* NiZnAs2Te2(1 0 0) surface in Pmn2_1, #31, 4.3 Å slab: PBE E_vac − E_CBM 4.4 eV
* HfSn2STe2Se3, 2D sheet: PET-OMat-S (machine-learned potential) alloy formation energy referenced to the corresponding HfSn2SSe5 and HfSn2STe5 sheets 11.63 meV atom⁻¹
* HfCoNiSi2 in I-4m2, #119: r2SCAN net magnetization 0.2 Bohr magnetons per atom
* PdTeSe(11-20) surface in P3m1, #156, 5.9 Å slab: r2SCAN electronic DOS in a window of about ±0.2 eV centered on the Fermi energy 0.308 states/eV per atom